Formula & System & Theory & Effective coordination of P atoms & Mean bond length of phosphorus atoms [Å] & Effective coordination of O atoms & Mean bond length of oxygen atoms [Å] \\
\hline
monoclinic P21/c Hf$_{0.5}$Zr$_{0.5}$O$_2$ co-doped with Sc (9.38%) and P (9.38%) on the cation sublattice & σ = 0, single SQS configuration, Hf$_{13}$Zr$_{13}$Sc$_3$P$_3$O$_{64}$ & r2SCAN+rVV10 & 4.0 & 1.553 & 2.8 & 2.006 \\